Simulation summary

r2SCAN+rVV10 run on (001)-oriented polar orthorhombic Hf0.5Zr0.5O2 (space group Pca2_1) between short-circuited (110)-oriented molybdenum electrodes, 8 cation planes thick, ordered alloy, bcc Mo strained to fit the film, abrupt single-domain model, polarization counted from cubic fluorite, with 1/2 F added for each outermost cation at its top interface, polarized toward the top interface, at the interface that the polarization points toward (remark: not checked against measurements) finished: number of contacts per unit area between film Hf and electrode Mo atoms = 12.6 per nm², shortest Hf(film)–Mo(electrode) distance = 3.00 angstrom, average length of interfacial contacts between Hf atoms of the film and Mo atoms of the electrode = 3.34 angstrom